First-principles data

r2SCAN+rVV10 run on alpha-cristobalite SiO2 (101) surface carrying 4.9 × 10¹⁴ single silanols/cm², band of the rock of CH2 bonded to C and O (mixed with the bend of OH bonded to C and Hf; skeletal bend at OH bonded to C and Hf; the 3rd highest in wavenumber of 3 such; one mode per cell) at the reacting site after the step O-HfCl3* + glycol → O-HfCl2(OCH2CH2OH)* + HCl (earlier: HfCl4 binds at O-H and loses Cl as HCl), 1.6 nm² per periodic cell (remark: not checked against measurements; the product may have lower forms) finished: IR intensity per cell with the field normal to the surface = 1.2 km/mol